At the transition-state theory on ωB97M-V//r²SCAN+rVV10 level, diethylzinc adsorbed on a full inhibitor layer of (dimethylamino)trimethylsilane (bound by SiMe3(NMe2) + H* → SiC3H9* + C2H7N; 2.8 per nm²), less one molecule per cell, on non-crystalline SiO$_{2}$ with 4.1 surface OH groups per square nanometer (1.45 nm² supercell, gas pressure 10 Pa) (remark: not checked against measurements; one patch of a glass that a learned potential made; the slab has a lower form; with estimated vibrations) shows a common logarithm of the fraction of sites occupied by the intact molecule at equilibrium at 250 °C, disregarding reactions of -5.7.